aqueous cleavage of the Ti-N bond of Ti(OOH)(OH)2-NHTi(OH)3 (a cluster model of titanium nitride in peroxide) by OH⁻, explicit solvation by 3 extra waters, 1 molar etchant, hydrolytic mechanism by r2SCAN-D4/SMD//B3LYP-D4 (remark: this method missed its lab check; the change with temperature is unreliable; the metal has fewer neighbors than in many solids, so may react far more easily than its film; the metal may hold too few waters; ωB97M-V's barriers on metals are below measured ones; forms with a further bridge, which can be much lower, were left out) -> common logarithm of the transition-state theory (TST) rate per bond per second in 1 molar etchant at 80 °C 10.9
H3PO4-mediated Mo–O bond scission in the MoO3 model cluster MoO2(OH)-OMoO2OH in water, with 1 additional explicit H₂O, etchant 1 mol/L, path beginning with the incoming ligand binding to the metal by r2SCAN-D4/SMD//B3LYP-D4 (remark: this method missed its lab check; the change with temperature is unreliable; the metal has fewer neighbors than in many solids, so may react far more easily than its film; the metal may hold too few waters; ωB97M-V's barriers on metals are below measured ones; forms with a further bridge, which can be much lower, were left out) -> common logarithm of the transition-state theory (TST) rate per bond per second in 1 molar etchant at 80 °C 8.7, common logarithm of the transition-state theory (TST) rate per bond per second in 1 molar etchant at 160 °C 8.3
Si-C bond breaking by H3PO4 in the water-solvated Si(OH)F2-CH3 cluster model of a low-permittivity organosilicate, 3 additional explicit water molecules, 1 M etchant, associative mechanism by r2SCAN-D4/SMD//B3LYP-D4 (remark: this method missed its lab check; the change with temperature is unreliable) -> common logarithm of the transition-state theory (TST) rate per bond per second in 1 molar etchant at 80 °C -10.4, common logarithm of the transition-state theory (TST) rate per bond per second in 1 molar etchant at 160 °C -8.2
HF-induced B–O bond rupture in aqueous solution for the borosilicate glass model B(OH)2-OSi(OH)3, 2 additional explicit water molecules, 1 M etchant, associative mechanism by r2SCAN-D4/SMD//B3LYP-D4 (remark: this method missed its lab check; the change with temperature is unreliable) -> common logarithm of the transition-state theory (TST) rate per bond per second in 1 molar etchant at 80 °C 4.3
Ge–Ge bond cleavage by water in the Ge cluster model Ge(GeH3)(OH)2-GeH3 in the aqueous phase, microsolvated by 6 additional waters, in pure water, direct adduct-free channel by PBE0-D3(BJ)/SMD//B3LYP-D4 (remark: this method missed its lab check; the change with temperature is unreliable; ωB97M-V's barriers for Ge and SiGe are far above those from measured etch rates) -> base-10 logarithm of the per-bond Eyring rate (s⁻¹) in neat water at 80 °C -6.9, base-10 logarithm of the per-bond Eyring rate (s⁻¹) in neat water at 160 °C -5.1
Si cluster model Si(SiH3)3-H undergoing Si-H oxidation by H2O2 in water, one-step oxidation, [etchant] = 1 M, 3 extra explicit H2O by ωB97M-V/C-PCM//B3LYP-D4 (remark: this method missed its lab check; the change with temperature is unreliable) -> common logarithm of the transition-state theory (TST) rate per bond per second in 1 molar etchant at 80 °C -10.9
the aqueous cleavage of the Si-O bond of SiF3-OSiH3 (a cluster model of SiO2) by F⁻ with NH4⁺, 3 further explicit waters, etchant at 1 mol/L, its parts already together, associative path by PBE0-D3(BJ)/SMD//B3LYP-D4 (remark: this method missed its lab check; the change with temperature is unreliable) -> per-bond log10 TST rate (rate in s⁻¹) for 1 M preassociated etchant at T = 80 °C 7.3
solution-phase oxidation by HO2⁻ of the Ge–Si linkage in GeHF2–SiH3 (a cluster mimicking SiGe, with water as solvent), extra explicit H2O: 3, etchant: 1 mol/L, reaction type: multistep oxidation by r2SCAN-D4/SMD//B3LYP-D4 (remark: this method missed its lab check; the change with temperature is unreliable; counts from a minimum that may not be reached; ωB97M-V's barriers for Ge and SiGe are far above those from measured etch rates) -> common logarithm of the transition-state theory (TST) rate per bond per second in 1 molar etchant at 80 °C 4.2
aqueous cleavage of the Ge-Si bond of Ge(OH)2-Si on an edge of a ten-atom cage cut from silicon and capped with H, as on a (100) face, with Si elsewhere (a cluster model of SiGe) by water, microsolvated by 3 additional waters, in pure water, direct adduct-free channel by ωB97M-V/C-PCM//B3LYP-D4 (remark: this method missed its lab check; the change with temperature is unreliable; rough, as its top isn't a saddle; ωB97M-V's barriers for Ge and SiGe are far above those from measured etch rates) -> base-10 logarithm of the per-bond Eyring rate (s⁻¹) in neat water at 80 °C -9.1, base-10 logarithm of the per-bond Eyring rate (s⁻¹) in neat water at 160 °C -6.8
aqueous cleavage of the Ga-N bond of Ga(NH2)2(NH3)-NHGa(NH2)2(NH3) (a cluster model of GaN) by H2O2 (keeping its O-O bond), 3 additional explicit water molecules, 1 M etchant, pathway in which the metal first binds the incoming group by r2SCAN-D4/SMD//B3LYP-D4 (remark: this method missed its lab check; the change with temperature is unreliable; the metal has fewer neighbors than in many solids, so may react far more easily than its film; the metal may hold too few waters; ωB97M-V's barriers on metals are below measured ones; forms with a further bridge, which can be much lower, were left out) -> common logarithm of the transition-state theory (TST) rate per bond per second in 1 molar etchant at 80 °C 6.1
aqueous cleavage of the Ge-Ge bond of Ge(OGeH3)2(GeH3)-GeH3 (a cluster model of germanium under its native oxide) by F⁻, 3 additional explicit water molecules, 1 M etchant, direct pathway without adduct formation by LC-ωPBE-D3(BJ)/SMD//B3LYP-D4 (remark: this method missed its lab check; the change with temperature is unreliable; ωB97M-V's barriers for Ge and SiGe are far above those from measured etch rates) -> common logarithm of the transition-state theory (TST) rate per bond per second in 1 molar etchant at 80 °C -9.1
Si–O bond cleavage in Si(OSiH3)(OH)F-OSiH3 (a cluster model of SiO2) by H3PO4 together with H3O⁺ in aqueous solution, reactants plus 3 explicit H2O, preformed etchant complex conc. 1 M, associative mechanism by ωB97M-V/C-PCM//B3LYP-D4 (remark: this method missed its lab check; the change with temperature is unreliable) -> per-bond log10 TST rate (rate in s⁻¹) for 1 M preassociated etchant at T = 80 °C -1.9, per-bond log10 TST rate (rate in s⁻¹) for 1 M preassociated etchant at T = 160 °C -1.4
Si–Si bond of the Si cluster SiH(OH)2–SiH3 oxidized by aqueous H2O2 in the presence of F⁻, nonconcerted oxidation, 3 additional explicit H₂O, 1 M preformed etchant complex by ωB97M-V/C-PCM//B3LYP-D4 (remark: this method missed its lab check; the change with temperature is unreliable) -> per-bond log10 TST rate (rate in s⁻¹) for 1 M preassociated etchant at T = 80 °C 2.8
aqueous cleavage of the Ge-Ge bond of GeH2(OH)-GeH3 (a cluster model of germanium) by HF with H3O⁺, 3 additional explicit water molecules, 1 M preassociated etchant, direct pathway without adduct formation by r2SCAN-D4/SMD//B3LYP-D4 (remark: this method missed its lab check; the change with temperature is unreliable; ωB97M-V's barriers for Ge and SiGe are far above those from measured etch rates) -> per-bond log10 TST rate (rate in s⁻¹) for 1 M preassociated etchant at T = 80 °C -10.6
wet-etch reaction in which aqueous HF2⁻ breaks the Si-Si bond of silicon modeled as a SiF3-SiH2SiH3 cluster, 3 additional explicit water molecules, 1 M etchant, associative mechanism by DLPNO-CCSD(T)/CBS//B3LYP-D4 plus ωB97M-V/SMD solvation (remark: this method missed its lab check; the change with temperature is unreliable) -> common logarithm of the transition-state theory (TST) rate per bond per second in 1 molar etchant at 80 °C 3.9
HF-mediated splitting of the Ti–O bond in the Ti(OSiH3)2(OH)-OSiH3 cluster model of titanium silicate in aqueous media, 3 additional explicit water molecules, 1 M etchant, pathway in which the metal first binds the incoming group by PBE0-D3(BJ)/SMD//B3LYP-D4 (remark: this method missed its lab check; the change with temperature is unreliable; the metal has fewer neighbors than in many solids, so may react far more easily than its film; the metal may hold too few waters; ωB97M-V's barriers on metals are below measured ones; forms with a further bridge, which can be much lower, were left out) -> common logarithm of the transition-state theory (TST) rate per bond per second in 1 molar etchant at 80 °C 5.8
HF2⁻-mediated Sn–O bond cleavage in the Sn(OH)3-OSi(OH)3 cluster model of tin silicate in aqueous solution, 3 additional explicit water molecules, 1 M etchant, pathway in which the metal first binds the incoming group by LC-ωPBE-D3(BJ)/SMD//B3LYP-D4 (remark: this method missed its lab check; the metal has fewer neighbors than in many solids, so may react far more easily than its film; the metal may hold too few waters; ωB97M-V's barriers on metals are below measured ones; forms with a further bridge, which can be much lower, were left out) -> common logarithm of the transition-state theory (TST) rate per bond per second in 1 molar etchant at 25 °C 4.5
the aqueous cleavage of the In-N bond of In(OH)F(H2O)-NHIn(OH)2(H2O) (a cluster model of InN) by water, 3 further explicit waters, in pure water, hydrolysis by PBE0-D3(BJ)/SMD//B3LYP-D4 (remark: this method missed its lab check; the change with temperature is unreliable; the metal has fewer neighbors than in many solids, so may react far more easily than its film; the metal may hold too few waters; ωB97M-V's barriers on metals are below measured ones; forms with a further bridge, which can be much lower, were left out) -> base-10 logarithm of the per-bond Eyring rate (s⁻¹) in neat water at 80 °C 4.2, base-10 logarithm of the per-bond Eyring rate (s⁻¹) in neat water at 160 °C 5.6
the aqueous oxidation of the Si-Sb bond of SiH2(OH)-SbH2 (a cluster model of antimony-doped silicon) by ClO⁻, 3 further explicit waters, etchant at 1 mol/L, one-step oxidation by r2SCAN-D4/SMD//B3LYP-D4 (remark: this method missed its lab check; the change with temperature is unreliable; only the oxidant's O transfer was searched, and its Cl transfer may be much faster) -> common logarithm of the transition-state theory (TST) rate per bond per second in 1 molar etchant at 80 °C 6.7
wet-etch step in which aqueous OH⁻ breaks the Ti-O bond of the TiO2 cluster model Ti(OH)F2-OTi(OH)3, explicit solvation by 3 extra waters, 1 molar etchant, hydrolytic mechanism by PBE0-D3(BJ)/SMD//B3LYP-D4 (remark: this method missed its lab check; the change with temperature is unreliable; the metal has fewer neighbors than in many solids, so may react far more easily than its film; the metal may hold too few waters; ωB97M-V's barriers on metals are below measured ones; forms with a further bridge, which can be much lower, were left out) -> common logarithm of the transition-state theory (TST) rate per bond per second in 1 molar etchant at 80 °C 6.0
NH3-promoted aqueous hydrolysis of the Si-Si bond of SiH(OH)2-SiH3 (Si cluster model), 3 additional explicit water molecules, 1 M etchant, associative mechanism by DLPNO-CCSD(T)/CBS//B3LYP-D4 plus ωB97M-V/SMD solvation (remark: this method missed its lab check; the change with temperature is unreliable) -> common logarithm of the transition-state theory (TST) rate per bond per second in 1 molar etchant at 80 °C 2.3
wet-etch step in which HF and H3O⁺ cleave the Si-O bond of Si(C6H5)(OH)2-OSiH3, a cluster representing a low-κ film or a silane monolayer, in aqueous solution, reactants plus 3 explicit H2O, preformed etchant complex conc. 1 M, associative mechanism by r2SCAN-D4/SMD//B3LYP-D4 (remark: this method missed its lab check; the change with temperature is unreliable) -> per-bond log10 TST rate (rate in s⁻¹) for 1 M preassociated etchant at T = 80 °C 3.9
splitting of the silicon–hydrogen bond of Si(OSiH3)2(SiH3)–H (a cluster mimicking the native oxide film on silicon) by HF2⁻ in water, 3 additional explicit water molecules, 1 M etchant, associative mechanism by PBE0-D3(BJ)/SMD//B3LYP-D4 (remark: this method missed its lab check; the change with temperature is unreliable) -> common logarithm of the transition-state theory (TST) rate per bond per second in 1 molar etchant at 80 °C 2.3
aqueous-phase oxidation of SiHF-Si at its Si-Si bond (edge site, H-passivated Si10 cluster, (100) model) by H2O2 with NH3, nonconcerted oxidation, 3 additional explicit H₂O, 1 M preformed etchant complex by r2SCAN-D4/SMD//B3LYP-D4 (remark: this method missed its lab check; the change with temperature is unreliable) -> per-bond log10 TST rate (rate in s⁻¹) for 1 M preassociated etchant at T = 80 °C 7.6